Calculated properties

When HfW3Mo4N8 (Pm) is calculated with r2SCAN, the near-Fermi-level density of states (DOS, window half-width ≈ 0.4 eV) is 0.352 states/eV per atom. We ran PBEsol on YAgIn (P-62m) and found that its near-Fermi-level density of states (DOS, window half-width ≈ 0.4 eV) is 0.503 states/eV per atom. We ran PBEsol on V_Pd^0 in Ca2Pd3Ag (P63/mmc) (36-atom host supercell) and found that its near-Fermi-level density of states (DOS, window half-width ≈ 0.4 eV) is 0.414 states/eV per atom. We ran r2SCAN+SOC on L12 PtAu3 and found that its near-Fermi-level density of states (DOS, window half-width ≈ 0.4 eV) is 0.480 states/eV per atom. When Y_Ga^0 in Y3CuGa2Al3 (P31m) (27-atom host supercell) is calculated with HSE12s, the near-Fermi-level density of states (DOS, window half-width ≈ 0.4 eV) is 0.399 states/eV per atom. When V_In^0 (next to 3 Ca, 6 In and 3 Pd) in CaPdIn4 (P21/m) (24-atom host supercell) is calculated with HSE06, the near-Fermi-level density of states (DOS, window half-width ≈ 0.4 eV) is 0.369 states/eV per atom. We ran optB86b-vdW on Mg6CoSn2 (P-62m) and found that its near-Fermi-level density of states (DOS, window half-width ≈ 0.4 eV) is 0.490 states/eV per atom. When Ag_Mg^0 in MgZrAuAg (F-43m) (32-atom host supercell) is calculated with OFR2, the near-Fermi-level density of states (DOS, window half-width ≈ 0.4 eV) is 0.513 states/eV per atom. When In_Zn in MgZnRhO4 (Imma) (substitution level 1/4) is calculated with PBEsol, the near-Fermi-level density of states (DOS, window half-width ≈ 0.4 eV) is 0.539 states/eV per atom, the spin polarisation of the electronic states near the Fermi level is -3.89 %, the net spin magnetisation per cell is 0.383 Bohr magnetons and the highest spin moment of any atom is 0.170 Bohr magnetons. We ran HSE06 on Ca2YAu2AgIn3 (Cm) and found that its near-Fermi-level density of states (DOS, window half-width ≈ 0.4 eV) is 0.417 states/eV per atom. When Ni2Cu4Al9 (P-3m1) is calculated with optB88-vdW, the near-Fermi-level density of states (DOS, window half-width ≈ 0.4 eV) is 0.233 states/eV per atom. We ran PBEsol on Mg3Y3Au2Al (P31m) and found that its near-Fermi-level density of states (DOS, window half-width ≈ 0.4 eV) is 0.618 states/eV per atom. We ran PBEsol on ScZn4Ga2 (P2/m) and found that its near-Fermi-level density of states (DOS, window half-width ≈ 0.4 eV) is 0.312 states/eV per atom. When CuGe4 (P3121) is calculated with HSE06, the near-Fermi-level density of states (DOS, window half-width ≈ 0.4 eV) is 0.354 states/eV per atom. We ran r2SCAN+rVV10 on Cu2InBi2Se2O4 (I4/mmm) and found that its near-Fermi-level density of states (DOS, window half-width ≈ 0.4 eV) is 0.232 states/eV per atom. We ran LDA on O_i^0 in TiMo2SiC4 (P3m1) (32-atom host supercell) and found that its near-Fermi-level density of states (DOS, window half-width ≈ 0.4 eV) is 0.296 states/eV per atom.